Computed values

formula	space group	theory	result
TlAsF6	Fm-3m	r2SCAN	crystal density 3.51 g/cm3; energy relative to the most stable decomposition products 42 meV atom⁻¹; E_coh per atom 3.57 eV/atom
Ge3As2Te3	Cm, #8	r2SCAN+rVV10	crystal density 6.09 g/cm3; E_coh per atom 3.20 eV/atom; electronic density of states at the Fermi level N(EF) 0.025 per eV per atom
Ni7O8	P-1	r2SCAN+U	crystal density 6.28 g/cm3; energy relative to the most stable decomposition products 42 meV atom⁻¹
MgZrCu2Sn2	I-42d, #122	PBE	crystal density 6.56 g/cm3; energy relative to the most stable decomposition products 13 meV atom⁻¹; E_coh per atom 3.79 eV/atom; electronic density of states at the Fermi level N(EF) 0.13 per eV per atom